MnTl2Br2Cl2 (C2/m) by DFT-HSE06 => max abs(m) in Mn atomic spheres 4.44 μB
SnAgCe (P6_3mc) by DFT-r2SCAN => per-atom electron population of the occupied Sn(5s) states 1.4, centre of gravity of the occupied Sn 5s states with respect to the Fermi energy -7.52 eV, per-atom electron population of the occupied Sn(5p) states 3.1, centre of gravity of the occupied Sn 5p states with respect to the Fermi energy -2.03 eV
thulium nitrate (P2_1/c) by r2SCAN+rVV10 (remark: 4f levels left out) => dE_g/dP 6.4 meV/GPa, calculated hydrostatic deformation potential of the gap (dE_g/dlnV) -0.17 eV, calculated slope of the minimum direct gap vs. ln(V/V_0) -0.17 eV, bulk modulus B 26.5 GPa
TiGeO4 (P2_1/c) by r2SCAN + SOC => SOC-induced valence-band spin splitting 0.00 meV, spin-splitting parameter α of the valence band 0.00 eV Å, conduction band spin-splitting energy 0.00 meV, linear spin-splitting coefficient of the conduction band 0.00 eV Å
Sn3K2Cl8 (C2/m) by r2SCAN+rVV10 => ΔH_f -1.50 eV/atom
Pd4Ca3Ge4 (I-43m) by DFT-r2SCAN => per-atom electron population of the occupied Pd(4d) states 9.3, centre of gravity of the occupied Pd 4d states with respect to the Fermi energy -3.82 eV, per-atom electron population of the occupied Ge(4s) states 1.6, centre of gravity of the occupied Ge 4s states with respect to the Fermi energy -8.92 eV, per-atom electron population of the occupied Ge(4p) states 3.3, centre of gravity of the occupied Ge 4p states with respect to the Fermi energy -2.96 eV
Th2Ru6C5 (P4/mbm) by DFT-r2SCAN => imaginary part of the interband dielectric function at 0.5 eV 57, imaginary part of the interband dielectric function at 0.75 eV 42, imaginary part of the interband dielectric function at 1 eV 28, imaginary part of the interband dielectric function at 1.25 eV 28, imaginary part of the interband dielectric function at 1.5 eV 32, imaginary part of the interband dielectric function at 2 eV 21
Bi2RhY (I4/mmm) by r2SCAN+rVV10 => reflectivity at 450 nm 51 %, reflectivity at 550 nm 52 %, reflectivity at 633 nm 56 %, reflectivity at 650 nm 58 %
FeI2Br (Imm2) by r2SCAN+U+rVV10 shifted to the HSE06 gap => index of refraction for a-polarized light (589 nm) 3.54, n (E ∥ b, λ = 589 nm) 3.10, RI at 589 nm (along c) 2.70
Al2BiLaO6 (Imm2) by DFT-r2SCAN => ⟨V_Bader⟩(La) 16.7 Å³, ⟨V_Bader⟩(Bi) 16.4 Å³, ⟨V_Bader⟩(Al) 3.1 Å³, ⟨V_Bader⟩(O) 11.8 Å³
NaMnFe2(PO4)3 (C2/c) by r2SCAN+U => calculated VBM–CBM gap 1.64 eV
Ba2CoUO6 (Fm-3m) by DFT-HSE06 => calculated VBM–CBM gap 2.98 eV
CuBi4Te7 (P-3m1) by r2SCAN+rVV10 => ratio of absorption cross-section to particle volume for a small sphere suspended in water at wavelengths of 400 to 700 nm 6.6 μm²/μm³, ratio of absorption cross-section to particle volume for a small sphere suspended in water at wavelengths of 700 to 1350 nm 1.5 μm²/μm³
In3Zn (P4/mmm) by DFT-r2SCAN => imaginary part of the interband dielectric function at 0.5 eV 167, imaginary part of the interband dielectric function at 0.75 eV 78, imaginary part of the interband dielectric function at 1 eV 61, imaginary part of the interband dielectric function at 1.25 eV 51, imaginary part of the interband dielectric function at 1.5 eV 30, imaginary part of the interband dielectric function at 2 eV 12
SrCuS2O8 (P-1) by DFT-r2SCAN => net magnetic moment μ 0.00 μ_B/atom
ScIrAl2 (Cmcm) by DFT-r2SCAN => Sc 3d PDOS at E_F (states/eV/Sc atom) 0.82, Ir 5d PDOS at E_F (states/eV/Ir atom) 0.36, Al 3p PDOS at E_F (states/eV/Al atom) 0.40
Y6N3SeS2 (C2/m) by DFT-r2SCAN => nearest-neighbour bond length d(Y–N) 2.44 Å, nearest-neighbour bond length d(Y–S) 2.78 Å, nearest-neighbour bond length d(Y–Se) 2.83 Å
Al8Ga2Pt (C2/m) by DFT-r2SCAN => per-atom electron population of the occupied Al(3p) states 2.0, centre of gravity of the occupied Al 3p states with respect to the Fermi energy -4.32 eV
ordered La2BiSb0.5As0.5 (P2/m) by r2SCAN+rVV10 => ⟨V_Bader⟩(La) 24.5 Å³, ⟨V_Bader⟩(Bi) 46.2 Å³, ⟨V_Bader⟩(Sb) 44.1 Å³, ⟨V_Bader⟩(As) 38.9 Å³
Fe3Ir2Pt (P4/mmm) by DFT-r2SCAN => ⟨V_Bader⟩(Fe) 9.6 Å³, ⟨V_Bader⟩(Ir) 17.2 Å³, ⟨V_Bader⟩(Pt) 18.0 Å³
Sn2SbSe6 (C2/m) by r2SCAN+rVV10 => electronic density of states at the Fermi level N(E_F) 0.20 per eV per atom
ordered LiIn0.5Ga0.5Te2 (I-4) by r2SCAN+rVV10 => ratio of bulk to shear moduli (K/G) 2.31, compressional wave velocity 3.14 km s⁻¹, transverse speed of sound 1.64 km s⁻¹, average sound velocity 1.84 km s⁻¹, T_D 174 K, amorphous limit of the lattice thermal conductivity 0.36 W/(m K)
cesium 5-azidotetrazolate (P2_12_12_1) by DFT-r2SCAN => elastic tensor component C11 17.6 GPa, elastic tensor component C12 9.8 GPa, elastic tensor component C13 8.1 GPa, elastic tensor component C22 34.9 GPa, elastic tensor component C23 6.7 GPa, elastic tensor component C33 12.7 GPa
Zr2Ba5N6 (P-1) by DFT-r2SCAN => elastic tensor component C45 4.1 GPa, elastic tensor component C46 -6.5 GPa, elastic tensor component C56 -2.4 GPa